DFT results

r2SCAN gives SrHfN₂ [P4/nmm, #129] a calculated min. direct gap of 1.97 eV.

the learned potential PET-OMATPES, at its own relaxed structure and not DFT's predicts that Mn₃Al₅ [P4/mmm, #123] has a volume V after geometry optimisation with a machine-learned force field of 14.27 Å³ per atom, a ML-potential energy of formation for structures optimised with the same potential of -0.257 eV per atom and a ΔE_MLIP vs. competing phases (all phases MLIP-relaxed) of 59 meV per atom.

r2SCAN+U predicts that V₃SeF₇ [C2/c, #15] has a B_0 of 62 GPa.

HSE06 predicts that Ac2SiO5 [P21/c] has a calculated min. direct gap of 5.57 eV.

HSE06 predicts that Ga₂SiTe [I4̄2d, #122] has a calculated min. direct gap of 1.55 eV.

r2SCAN gives Sc₄ZrV₂Fe₈ [I4₁/a, #88] a calculated band gap of 0.0 eV.

r2SCAN gives Ba2Ni3Ir5 [Pmc21] a formation enthalpy of -0.1 eV per atom.

r2SCAN gives Be₂GeON₂ [Cc, #9] a volume per atom of 9 Å³ per atom.